Calculated properties

DFT (r2SCAN) run on (213) LaNi₂B₂C surface (I4/mmm, tetragonal), no spin finished: surface energy per unit area = 1.61 J/m²
DFT (r2SCAN) run on (112̄0) Rh₂HfSn surface (P6₃/mmc, hexagonal) finished: surface energy per unit area = 1.75 J/m²
DFT (r2SCAN) run on MoRe2Al (Fm-3m), (110) surface finished: surface energy per unit area = 2.77 J/m²
DFT (r2SCAN) run on SiO2 (I-42d), (321) surface (remark: may be polar) finished: surface energy per unit area = 2.24 J/m²; vs measured: SiO2 (phase not stated): mean surface energy = 0.3 J/m²
r2SCAN+rVV10 run on (101̄5) K₂Ag surface (P6₃/mmc, hexagonal) finished: surface energy per unit area = 0.10 J/m²
r2SCAN+D4 run on TaSe3 (P21/m), (10-2) surface finished: surface energy per unit area = 0.21 J/m²
r2SCAN+rVV10 run on (201̄) CuIn₂VSe₄ surface (C2, monoclinic) finished: surface energy per unit area = 0.18 J/m²
DFT (PBEsol) run on Cr4ZrN5 (I4/m), (112) surface finished: surface energy per unit area = 1.66 J/m²
r2SCAN+rVV10 run on In2GeTe6 (C2/c), (021) surface finished: surface energy per unit area = 0.24 J/m²
DFT (r2SCAN) run on (001) WPt₃ surface (C2/m, monoclinic) finished: surface energy per unit area = 2.40 J/m²
DFT (r2SCAN) run on (0001) HfTi₂Sn₃B₂O₉N₂ surface (P312, trigonal) finished: surface energy per unit area = 0.02 J/m²
DFT (r2SCAN) run on (001) ScMoGaGe₃ surface (C2, monoclinic) finished: surface energy per unit area = 1.27 J/m²
r2SCAN+rVV10 run on (114) Mg₂TiSnAs₄ surface (I4̄2m, tetragonal) (remark: may be polar) finished: surface energy per unit area = 0.80 J/m²
DFT (r2SCAN) run on (001) ZnAlMoO₄ surface (P4̄m2, tetragonal) finished: surface energy per unit area = 1.42 J/m²
r2SCAN+rVV10 run on (001) CsRbC₂O₄ surface (Pnma, orthorhombic) finished: surface energy per unit area = 0.38 J/m²
DFT (r2SCAN) run on (201) LuFe₄P₂ surface (P4₂/mnm, tetragonal) finished: surface energy per unit area = 1.78 J/m²
DFT (r2SCAN) run on Cu8HfTa7O24 (P2), (110) surface finished: surface energy per unit area = 0.70 J/m²
DFT (r2SCAN) run on (112̄2) hexagonal NbB₂ surface finished: surface energy per unit area = 2.02 J/m²
r2SCAN+rVV10 run on (0001) KNbTe₂ surface (P6̄m2, hexagonal) (remark: may be polar) finished: surface energy per unit area = 0.88 J/m²
DFT (r2SCAN) run on (100) CuNi₂O₄ surface (Fd3̄m, cubic) finished: surface energy per unit area = 0.99 J/m²
DFT (r2SCAN) run on SnNbO4 (Cm), (100) surface (remark: perhaps lowered by a distortion) finished: surface energy per unit area = 0.67 J/m²
DFT (r2SCAN) run on (011) Hf₂ZrAlN surface (Cmcm, orthorhombic) finished: surface energy per unit area = 2.09 J/m²
DFT (r2SCAN) run on Hg2CdZnS4 (P2221), (140) surface finished: surface energy per unit area = 0.36 J/m²
DFT (r2SCAN) run on Li12O4ICl3 (Im-3m), (310) surface finished: surface energy per unit area = 0.54 J/m²